According to r²SCAN+rVV10, Cs2AgInAt6 [Fm-3m, no. 225] has an avg. Bader vol. (Cs) of 43.0 Å³, an avg. Bader vol. (Ag) of 20.8 Å³, an avg. Bader vol. (In) of 20.1 Å³ and an avg. Bader vol. (At) of 52.8 Å³.
At the r2SCAN level, TiNi9Zn2 [P4/mmm, no. 123] shows a dNN(Ni–Ni) of 2.49 Å, a minimum nickel–zinc bond distance d_min of 2.49 Å and a minimum titanium–nickel bond distance d_min of 2.51 Å.